rev-vdW-DF2 run on monoclinic PdAs2S6 [C2/m, monoclinic] finished: average As-site bond length (5 nearest neighbors) = 2.521 Å
rev-vdW-DF2 run on monoclinic AsMnSe3 [C2/m, monoclinic] finished: average As-site bond length (5 nearest neighbors) = 2.760 Å
PBE+D3(BJ) run on monoclinic AsSb3Se3Te3 [Cm, monoclinic] finished: average As-site bond length (5 nearest neighbors) = 2.830 Å